intermetallic Sc₄PtCu₂Ga (R3̄m); r²SCAN+rVV10; mean density of states in a window of roughly ±0.2 eV centred on E_F: 0.646 states/eV per atom
intermetallic Cr₂Co₃ (I4/mmm), at 20 GPa; DFT-r2SCAN; mean density of states in a window of roughly ±0.2 eV centred on E_F: 1.010 states/eV per atom; maximum local spin moment: 1.340 μB
RuNiAl2 (P4/mmm); DFT-HSE06; mean density of states in a window of roughly ±0.2 eV centred on E_F: 0.205 states/eV per atom; mean Fermi velocity ⟨v_F⟩: 8.123 10⁵ m/s; isotropic shear modulus μ (Hill approximation): 116.2 GPa; VRH-averaged elastic modulus E: 290.3 GPa; elastic constant C11: 335.4 GPa; elastic constant C12: 134.3 GPa
Mo3Co2NiSi3 (P3m1), +2% uniaxial strain along [1-100]; HISS; mean density of states in a window of roughly ±0.2 eV centred on E_F: 0.437 states/eV per atom; strain energy: 2.685 meV atom⁻¹; σ (uniaxial, tension positive): 2.791 GPa
Hf₂TaC₂N (Imm2); DFT-PBEsol; mean density of states in a window of roughly ±0.2 eV centred on E_F: 0.269 states/eV per atom
Ga₃BN₂P₂ (P3m1), on the lattice of Al3BN2P2; DFT-PBEsol; mean density of states in a window of roughly ±0.2 eV centred on E_F: 0.059 states/eV per atom
AgScInAl (Pmmm), -1.5% uniaxial strain along [010]; DFT-PBEsol; mean density of states in a window of roughly ±0.2 eV centred on E_F: 0.519 states/eV per atom; mean Fermi velocity ⟨v_F⟩: 6.142 10⁵ m/s; strain energy: 1.450 meV atom⁻¹; σ (uniaxial, tension positive): -1.564 GPa
Zr₃Cr₂C₂N₃ (I4mm); DFT-PBEsol; mean density of states in a window of roughly ±0.2 eV centred on E_F: 0.357 states/eV per atom; spin polarisation in the vicinity of the Fermi level: 32.47 %; maximum local spin moment: 2.740 μB
Pb2RuTaO6 (P4/mmm), at 10 GPa; TM; mean density of states in a window of roughly ±0.2 eV centred on E_F: 0.243 states/eV per atom; spin polarisation in the vicinity of the Fermi level: -67.32 %; maximum local spin moment: 0.747 μB
intermetallic Sc₄MoIr₃ (I4/mmm); PBEsol+SOC; mean density of states in a window of roughly ±0.2 eV centred on E_F: 0.962 states/eV per atom; largest magnitude of the atomic orbital moment μ_L: 0.067 μB
Hf₃NbCN₃ (Amm2); MS-PBEl; mean density of states in a window of roughly ±0.2 eV centred on E_F: 0.292 states/eV per atom
vanadium oxide V₂O (P3̄m1), on the lattice of Ti2O; DFT-PBEsol; mean density of states in a window of roughly ±0.2 eV centred on E_F: 1.282 states/eV per atom; mean Fermi velocity ⟨v_F⟩: 2.904 10⁵ m/s
hafnium germanide Hf₂Ge (I4/mcm), +0.8% biaxial strain in the (110) plane; DFT-PBEsol (remark: doubtful); mean density of states in a window of roughly ±0.2 eV centred on E_F: 0.410 states/eV per atom
SiSe₃ (P2₁/m); r²SCAN+rVV10; mean density of states in a window of roughly ±0.2 eV centred on E_F: 0.138 states/eV per atom
SrScSb (I4/mmm); DFT-r2SCAN; mean density of states in a window of roughly ±0.2 eV centred on E_F: 1.107 states/eV per atom
Hf₃Cr₂C₂N₃ (R3m); MS-B86bl; mean density of states in a window of roughly ±0.2 eV centred on E_F: 0.230 states/eV per atom; spin polarisation in the vicinity of the Fermi level: -10.11 %; maximum local spin moment: 2.164 μB
Ir2AlB (Cmcm), on the lattice of Ir2GaB; DFT-PBEsol; mean density of states in a window of roughly ±0.2 eV centred on E_F: 0.257 states/eV per atom
intermetallic W₃Pt₂ (P6₃/mmc); rMS-RPBEl; mean density of states in a window of roughly ±0.2 eV centred on E_F: 1.132 states/eV per atom
Nb₄GaC₂P (P6̄m2), at 3 GPa; LAK; mean density of states in a window of roughly ±0.2 eV centred on E_F: 0.346 states/eV per atom
Ba2IrAu (R3m); revTPSS (remark: doubtful: the average over energy may be far from the value at the Fermi level itself, and can even change the other way); mean density of states in a window of roughly ±0.2 eV centred on E_F: 0.724 states/eV per atom
manganese arsenide Mn₃As (Cmcm); MS-PBEl (remark: not the ground state); mean density of states in a window of roughly ±0.2 eV centred on E_F: 0.733 states/eV per atom; spin polarisation in the vicinity of the Fermi level: -28.69 %; maximum local spin moment: 3.952 μB
1T'-TaTe₂ (C2/m), +3% biaxial strain in the (100) plane, other dimensions held; rev-vdW-DF2; mean density of states in a window of roughly ±0.2 eV centred on E_F: 0.418 states/eV per atom; strain energy: 14.57 meV atom⁻¹; average in-plane stress (σ_xx + σ_yy)/2 (tensile > 0): 2.724 GPa
intermetallic YPd (Cmcm); DFT-HSE06; mean density of states in a window of roughly ±0.2 eV centred on E_F: 0.546 states/eV per atom; mean Fermi velocity ⟨v_F⟩: 5.572 10⁵ m/s; isotropic shear modulus μ (Hill approximation): 28.01 GPa; VRH-averaged elastic modulus E: 75.70 GPa; Poisson's ratio from the Hill-averaged bulk and shear moduli: 0.351; polycrystalline longitudinal sound velocity: 4.114 km/s
aluminum niobium boride Al₂NbB₄ (Immm); WC; mean density of states in a window of roughly ±0.2 eV centred on E_F: 0.230 states/eV per atom